Simulation summary

purple plague (AuAl2) (Fm-3m), Nb substituting for Au, 1 in 8 / PET-OMat-S (machine-learned potential) / ΔE<sub>sub</sub> 2.7 eV
Cu3Ga3Se2Te4 (Cc) / HISS / theoretical largest energy gap near the Fermi level 1.438 eV / theoretical energy gap between occupied and unoccupied states 1.438 eV
Ca<sub>2</sub>Rh<sub>2</sub>In<sub>7</sub>Sn (Cm), two widely spaced dopants / r²SCAN (remark: doubtful: the cell, or its vacuum, may be too small for this result) / defect–defect interaction energy (negative if attractive) 0.138 eV
post-perovskite calcium iridate / rMS-RPBEl / electronic density of states near the Fermi level (within about 0.4 eV) 0.423 states/eV per atom / spin polarization ratio near the Fermi energy -18.02 % / highest spin moment of any atom 0.500 Bohr magnetons
La<sub>2</sub>PdGa (P4/mmm) / TASK / average Fermi velocity 4.895 10⁵ m/s
Ba<sub>5</sub>Ca (Amm2), (010)-oriented surface, film thickness 8.5 Å / r²SCAN / average nearest-neighbor distance 4.292 Å / slab thickness between the outermost nuclei 7.274 Å / closest atom–atom distance 4.161 Å
K<sub>2</sub>NaIrH<sub>6</sub> (Fm-3m), (110)-oriented surface, film thickness 5.7 Å / LDA / EA 2.1 eV
CrRu<sub>5</sub> (Cm), (010)-oriented surface, film thickness 4.0 Å / PET-OMat-S (machine-learned potential) / γ<sub>surf</sub> 2.9 J/m²
LaYGa<sub>2</sub>Al<sub>2</sub> (P-3m1) / PBEsol / lowest zone-centre optic mode frequency (negative when imaginary) 47.30 1/cm
ZnMoO4 (P2/c), (110) surface, 10.8 Å film / PBEsol / IP 8.1 eV
BaTeSe (Imm2), (010)-oriented surface, film thickness 11.0 Å / r²SCAN / electronic density of states near the Fermi level (within about 0.2 eV) 0.354 states/eV per atom
ZrTaN<sub>3</sub> (Pnma), (100)-oriented surface, film thickness 11.4 Å / HSE06 / γ<sub>surf</sub> 1.2 J/m²
Co2AgCu (R-3m), (11-20) surface, 6.5 Å film / PBEsol / net magnetic moment μ 0.9 μ_B/atom
Ta8Ir (I4/mmm), neutral Ta vacancy (14-fold site), 27-atom cell / HSEsol / electronic density of states near the Fermi level (within about 0.4 eV) 0.794 states/eV per atom
TiTaMn, (110) film, about 11 Å thick, with Hf for the outermost Mn / r²SCAN / electronic density of states near the Fermi level (within about 0.2 eV) 0.892 states/eV per atom
Nb<sub>3</sub>FeNi (Fmmm) / PBEsol / formation enthalpy 0.0 eV atom⁻¹